DFT results

We ran r2SCAN on RuIrO3 [P21/c] and found that its largest local moment is 0.74 Bohr magnetons, its μ_0M_s is 0.00 T, its abs(P(EF)) is 0.00 % and its energy of the lowest non-ferromagnetic order relative to the ferromagnetic state is -29 meV per magnetic atom.

When Mn3CoP3 [P21/m] is calculated with r²SCAN+rVV10, the largest local moment is 3.21 Bohr magnetons, the μ_0M_s is 0.40 T, the abs(P(EF)) is 13 % and the energy of the lowest non-ferromagnetic order relative to the ferromagnetic state is -44 meV per magnetic atom.

We ran r²SCAN+U on NiYCaF7 [Pnma] and found that its E_f is -3.7 eV per atom.

When Sn2MnHf [C2/m] is calculated with r2SCAN (remark: the magnetic order is undecided), the net spin moment is 0.1 μ_B/atom.